an O vacancy in amorphous Ga2O3, 180-atom sample no. 2
functional: HISS + transition-state theory with r2SCAN prefactors
remark: a learned potential made the glass; not checked against measurements; the highest saddle's energy is only estimated
log10 D (cm²/s) at 100 °C, EF at the CBM, with trapping in charge state 0: -45.7

a-InGaZnO (In:Ga:Zn = 2:1:2), O atom (bonded to 2 In and 1 Zn at 1.91 to 2.08 Å), defect-free quenched configuration #5
functional: r2SCAN
remark: such values missed their lab check; a learned potential made the glass
nuclear quadrupole coupling constant C_Q of ¹⁷O: 4.80 MHz
quadrupolar asymmetry parameter ηQ: 0.23

OH-covered wurtzite ZnO(0001) with 5.6 bridging OH groups per nm², reaction O-H* + InCp → O-In* + CpH (first ligand exchange), surface cell area 1.08 nm²
functional: RPBE//r2SCAN+rVV10
remark: not checked against measurements; a bond of the adsorbed molecule has already changed; the polar slab has an unscreened field
reactant adsorption energy (negative if bound): -0.54 eV

gaseous GeOCl, name: chlorooxogermanium
functional: G0W0@ωB97X-D3(BJ)//ωB97X-D3(BJ)
remark: not checked against measurements
binding energy of occupied level 1 counted down from the HOMO, degenerate levels counted once: 10.6 eV
binding energy of occupied level 2 counted down from the HOMO, degenerate levels counted once: 11.2 eV
binding energy of occupied level 3 counted down from the HOMO, degenerate levels counted once: 11.6 eV
binding energy of occupied level 4 counted down from the HOMO, degenerate levels counted once: 12.0 eV
binding energy of occupied level 5 counted down from the HOMO, degenerate levels counted once: 12.9 eV
binding energy of occupied level 6 counted down from the HOMO, degenerate levels counted once: 13.0 eV

a-InGaZnO (In:Ga:Zn = 1:4:1), O atom (bonded to 3 Ga; 2.59 Å from the defect) at an O vacancy holding one H (charge -1; as H on metal; the missing O was bonded to 1 In and 3 Ga; nearest metals Ga at 1.8 Å, Ga at 2.0 Å, In at 2.5 Å, Ga at 2.5 Å and Ga at 3.1 Å)
functional: HSE06 on r2SCAN geometries
remark: such values missed their lab check; a learned potential made the glass; metals trap two of the electrons, and in HSE06 such forms are almost never as stable as charge +1
nuclear quadrupole coupling constant C_Q of ¹⁷O: 5.38 MHz

gaseous Y(NCO)3, name: tris(isocyanato)yttrium
functional: binary-encounter-Bethe (BEB) theory on Hartree-Fock orbitals with an ωB97M-V threshold
remark: not checked against measurements
total electron ionization (EI) cross-section maximum: 15.5 Å²
electron energy at the ionization cross section maximum: 93 eV

a-InGaZnO (In:Ga:Zn = 2:3:1), O atom (bonded to 1 In and 3 Ga; to 1 In and 2 Ga without the defect; 3.53 Å from the defect) at an O vacancy holding two H (charge +2; as one H on metal and a hydroxyl; the missing O was bonded to 1 In and 2 Ga; nearest metals Ga at 1.9 Å, In at 1.9 Å, Ga at 3.1 Å, Ga at 3.2 Å and Ga at 3.6 Å)
functional: LAK on r2SCAN geometries
remark: such values missed their lab check; a learned potential made the glass; includes a lasting rearrangement of the glass
nuclear quadrupole coupling constant C_Q of ¹⁷O: -2.37 MHz

clean (110) surface of tantalum, C atom (in C6H18N3Ti; bonded to 3 H and N; C-N 1.44 Å) of the adsorbed product of the step Ti(NMe2)4 → Ti(NMe2)3* + NMe2*, adsorption density 0.81 nm⁻²
functional: r2SCAN on r2SCAN+rVV10 geometries
remark: the product may have lower forms
initial-state Bader charge of C (no core hole): 0.32 e

tetragonal dititanium nitride in P42/mnm, tetragonal, Hf diffusion via vacancies, Ti-site species + V_Ti pair, chemical-potential range cut off by elemental precipitation or spontaneous vacancies, stability against other compounds not imposed
functional: PBEsol on r2SCAN geometries
remark: the same calculation in r2SCAN missed its lab check; diffusion in real samples may be far faster
Ea for diffusion, equilibrium cv, Ti-rich: 6.33 eV
Ea for diffusion, equilibrium cv, N-rich: 4.12 eV

GaP (F-43m) at a substitutional Zn doping level of 7.7×10²⁰ cm⁻³ (Ga-site dopant fraction x = 3.12%), neutral dopants on a regular lattice, r2SCAN cell of the dopant-free crystal, SOC off
functional: HSE06 on r2SCAN geometries
remark: not checked against measurements
impurity scattering potential for holes (rms matrix element times cell volume) at q = 0.58 Å⁻¹ and 0.27 eV from the valence band edge: 47 eV Å³

4H-SiC in P63mc, Cl on C's site next to Ga on Si's site, 4H polytype, charge +1, spin 1/2, on the hexagonal site of C and the hexagonal site of Si, about Cs symmetry, nucleus: Si with 4 C at 1.88 to 1.90 Å and 1 Si at 2.63 Å, 2.63 Å from the atom with the most spin, mean of 2 alike
functional: PBEsol on HSE06 geometries
site spin magnetisation (Voronoi-cell integration): 0.044 electrons

a-InGaZnO (In:Ga:Zn = 10:1:1), In atom (with a share of the trapped electrons; neighbours O at 2.19, 2.23, 2.27 and 2.29 Å; nearest metal In at 3.10 Å; 3.23 Å from the defect) at interstitial H (charge -1; as a hydroxyl; nearest metals In at 2.7 Å, In at 2.8 Å, Zn at 2.9 Å, In at 3.2 Å and In at 3.3 Å)
functional: LAK ΔSCF on r2SCAN geometries
remark: not checked against measurements; a learned potential made the glass; it may ionize in a larger cell; metals trap two of the electrons, and in HSE06 such forms are almost never as stable as charge +1; without the cell's charged background, about 0.2 eV higher per unit of positive charge
ΔBE(In 3d) relative to the In mean in the defect-free film: -0.42 eV

In-P bond-breaking step in wet etching of InP (modeled by the In(OH)2(H2O)-PH2 cluster) by liquid water, no extra explicit H2O, [etchant] = 1 M, hydrolytic pathway
functional: B3LYP-D4/C-PCM
remark: this method missed its lab check; the metal has fewer neighbors than in many solids, so may react far more easily than its film; the metal may hold too few waters; ωB97M-V's barriers on metals are below measured ones
increase in Gibbs energy at 25 °C across the pair of points setting the barrier in ωB97M-V: 97.0 kJ/mol

reaction NH* → H* + N* on Ni2Al3(10-11)
functional: non-spin-polarized r2SCAN+rVV10//rev-vdW-DF2
remark: the same calculation in rev-vdW-DF2 missed its lab check; these minima needn't be the lowest
forward energy barrier measured from the nearest reactant-side minimum along the reaction path: 1.511 eV
barrier of the reverse reaction from the nearest minimum on the product side of the transition state: 1.881 eV

bilayer of MoSSe (S-Mo-Se from the bottom) on MoSSe (Se-Mo-S from the bottom) sliding from AbA BcB to AbA CaC stacking, biaxial strain ε = -4%, site order: bottom to top, uppercase = anion
functional: optB86b-vdW
remark: not checked against measurements; sensitive to the choice of valence shells
interlayer binding energy: 25.71 meV/Å^2
barrier height along the sliding path: 14.33 meV per unit cell
area-normalized sliding barrier: 1.726 meV/Å^2
ideal interlayer shear strength: 490 MPa

cubic trimolybdenum silicide in Pm-3n, cubic, Fe_Mo defect
functional: RPBE on r2SCAN geometries
Fe magnetic moment: 1.88 μ_B